Simulation summary

Crystal, Space group, Case, Theory, Remark, Result
InAlO3, R3, -, HSEsol, -, calculated electronic band gap 3.99 eV
β-NiMn, -, -, r²SCAN, -, density of states within about 0.2 eV of the Fermi energy 0.507 states/eV per atom; Fermi velocity averaged over the Fermi surface 4.403 10⁵ m/s; spin polarization near EF -39.01 %; largest local magnetic moment (spin contribution) 3.833 μB
tin bismuth fluoride SnBiF, P-6m2, -, GGA-PBEsol, -, crystallographic density Dx 8.967 g/cc; mean nearest-neighbour distance 2.845 Å; a-axis length 4.634 Å; c-axis lattice parameter 3.452 Å; mean distance d_avg of the 14 nearest atoms from the Bi site 3.222 Å
Ti2SiGe, C2/m, -1% biaxial strain in the (001) plane, GGA-PBE, doubtful, Fermi velocity averaged over the Fermi surface 3.719 10⁵ m/s